## CsFe4Te4 in Cmmm
r²SCAN, from the elastic constants results
compressional wave speed in the polycrystal: 2.55 km s⁻¹
polycrystalline shear wave velocity vs: 1.46 km s⁻¹
ΘD (elastic): 149 K